Calculated properties

RuCl2(CO)3 adsorbed on Ru(0001) precovered with 3.9 CH3 per nm², 1.02 nm² cell by rev-vdW-DF2 (remark: this method missed its lab check on clean surfaces; it may split as it lands; an adsorbed state may be short-lived) -> change in E_ads with respect to the pristine surface (positive = less strongly bound) 0.47 eV